crystal & space group & case & theory & remark & specific surface energy [J/m2] \\
\hline
tetragonal ZrTa$_2$Nb$_3$ & P4/mmm & (110)-oriented surface, 7.0 Å thick film & r2SCAN+SOC & doubtful: it includes the strain energy of another functional's geometry & 2.14 \\